Simulation summary

formula	symmetry	case	functional	result
ordered BaMg0.75Zn0.25	P4/mmm	Zn-site Ga (Ga_{Zn}), substituted fraction x = 1/4	r2SCAN+SOC	density of states within about 0.4 eV of the Fermi level 0.881 states/eV per atom
α-V2O5	Pmmn	vanadium-site Re (Re_{V}), substituted fraction x = 1/8	PBEsol+DMFT	largest lasting moment of a d shell in the paramagnet 0.866 μB; largest instantaneous moment of a d shell 1.639 μB